Computed values

According to RPBE on r²SCAN geometries, an extra Ti atom in amorphous Ru80P20 (relaxed from the largest voids, mean over sites) (remark: the same calculation in r2SCAN missed its lab check; a learned potential made the glass; other atoms move most in some hops; single hops understate the barrier to diffusion) has a minimum single-hop barrier of 1.65 eV. At the PBEsol on r²SCAN geometries level, Ir_i in amorphous Ni$_{60}$Nb$_{40}$ (atom relaxed after insertion at the largest voids, unweighted mean over sites) (remark: the same calculation in r2SCAN missed its lab check; a learned potential made the glass; single hops understate the barrier to diffusion) shows a minimum single-hop barrier of 1.56 eV. According to PBEsol on r²SCAN geometries, an extra Sn atom in amorphous Ta2N (relaxed from the largest voids, mean over sites) (remark: the same calculation in r2SCAN missed its lab check; a learned potential made the glass; the glass settled further at some sites; single hops understate the barrier to diffusion) has a minimum single-hop barrier of 2.18 eV and an E$_{sol}$ at the saddle point of the easiest hop, referenced to bulk Sn of 3.00 eV. According to RPBE on r²SCAN geometries, Sn_i in amorphous TaN (atom relaxed after insertion at the largest voids, unweighted mean over sites) (remark: the same calculation in r2SCAN missed its lab check; a learned potential made the glass; the glass settled further at some sites; single hops understate the barrier to diffusion) has a minimum single-hop barrier of 2.30 eV and an E$_{sol}$ at the saddle point of the easiest hop, referenced to bulk Sn of 4.31 eV. According to PBEsol on r²SCAN geometries, Al_i in amorphous TiSi (atom relaxed after insertion at the largest voids, unweighted mean over sites) (remark: the same calculation in r2SCAN missed its lab check; a learned potential made the glass; other atoms move most in some hops; some hops don't start from their lowest state; single hops understate the barrier to diffusion) has a minimum single-hop barrier of 1.00 eV and an E$_{sol}$ at the saddle point of the easiest hop, referenced to bulk Al of 1.59 eV. According to PBEsol on r²SCAN geometries, Cu_i in amorphous TiN (atom relaxed after insertion at the largest voids, unweighted mean over sites) (remark: the same calculation in r2SCAN missed its lab check; a learned potential made the glass; the glass settled further at some sites; single hops understate the barrier to diffusion) has a minimum single-hop barrier of 1.28 eV and an E$_{sol}$ at the saddle point of the easiest hop, referenced to bulk Cu of 2.24 eV. According to PBEsol on r²SCAN geometries, Pd_i in amorphous Ru$_{50}$Ta$_{50}$ (atom relaxed after insertion at the largest voids, unweighted mean over sites) (remark: the same calculation in r2SCAN missed its lab check; a learned potential made the glass; other atoms move most in some hops; single hops understate the barrier to diffusion) has a minimum single-hop barrier of 1.02 eV.